DFT results

r2SCAN run on CsO6OsPa (No. 74) finished: states at Fermi level with spin-orbit coupling = 0.40 per eV per atom